| crystal | system | functional | remark | E_sol(Mg), rock-salt MgO consumed, monoclinic HfO₂ released [eV per Mg] | absolute change on doping in the vacuum-level difference between the two faces [eV] |
|---|---|---|---|---|---|
| substrate-free HfO₂ film 6 cation layers thick, cut parallel to the (001) plane of the monoclinic P21/c crystal | 2×1 cell, bare, doped with 1 Mg for Hf and 1 O vacancy per 53 Å² cell, dopants in the middle layers | LDA on r2SCAN+rVV10 geometries | not checked against measurements | 2.158 | 0.58 |